DFT results

Q: What does r²SCAN+rVV10 give for a wurtzite Al0.67Sc0.33N(0001) film sandwiched between two Pt(001) electrodes under short-circuit boundary conditions (8 cation planes thick, ordered alloy with zigzag chains of the rarer cation, fcc Pt strained to fit the film, abrupt single-domain model, at the interface that the polarization points toward) (remark: not checked against measurements; the electrode is strained by up to 5.8%)?
A: The areal density of contacts from the film's Sc to the electrode's Pt is 15.7 per nm², the shortest length of contacts from the film's Sc to the electrode's Pt is 2.78 Å and the mean length of contacts from the film's Sc to the electrode's Pt is 3.05 Å.